## Sr2MgWO6 (I4/m), +1.6% uniaxial strain along [001], other dimensions held
PBE results
m_e*: 1.32 m_e

## Cd1 Co1 F4 (Cmmm), ferromagnetic
PBEsol results
volume per atom: 13.3 A^3/atom

## rutile SnO₂ (P4₂/mnm)
PBE0@PBE results
theoretical minimum direct band gap: 3.701 eV
experiment: band gap = 3.7 eV (rutile)

## As2 O6 Sr1 (P-31m)
LDA results
volume per atom: 12.2 A^3/atom

## C2 Mg2 O3 Se3 (C2), in the Mg₂C₂O₃S₃ lattice
PBE results
theoretical minimum direct band gap: 2.293 eV

## Pb3 Se2 Te1 (P-3m1), (0001) plane strained biaxially by +1.5%, remaining dimensions unchanged
MACE-MPA-0 (machine-learned potential) results
strain-induced change in total energy: 4.064 meV per atom
average in-plane stress (tensile positive): 1.325 GPa

## Ti3W9Al4 (C2)
PBE results
enthalpy of formation: -0.12 eV per atom

## C2 Nb1 Ta1 (P-3m1), in the TaNbN₂ lattice
PW91 results
average DOS within approximately ±0.2 eV of the Fermi level: 0.230 states/eV per atom